Calculated properties

Compound & Symmetry & Case & Functional & Result \\
\hline
Ge$_{2}$Pt$_{4}$Zn & P4/mmm, No. 123 & - & HSE03+SOC & calculated energy gap 0.00 eV \\
zincblende Si$_{0.5}$Ge$_{0.5}$ & F$\bar{4}$3m, No. 216 & +2.25% uniaxial strain along [110] & SevenNet-l3i5 (machine-learned potential) & average volume per atom 22.1 A^3/atom \\